{"formula": "K2TeS2", "sg": "Cmc2_1, no. 36", "case": "wavelength: 10600", "xc": "crystal optics for second-harmonic generation (r²SCAN+rVV10's bands, shifted to HSE06's gap)", "walk-off of the best phase-matched direction at 10600 nm [degrees]": 13.3, "birefringence at 10600 nm": 0.679, "shortest phase-matched harmonic [nm]": 749}